DFT results

CH₃NC(CH₃)NCH₂ adsorbed on the Al/Ru termination of RuAl(110)
functional: detailed balance with unit sticking on r2SCAN+rVV10//rev-vdW-DF2
remark: the same calculation in rev-vdW-DF2 missed its lab check on binding energies; the slab's lower magnetic state isn't used
log₁₀ of the desorption rate coefficient in s⁻¹ at 200 °C: -18.1
log₁₀ of the desorption rate coefficient in s⁻¹ at 300 °C: -11.6
log₁₀ of the desorption rate coefficient in s⁻¹ at 400 °C: -7.1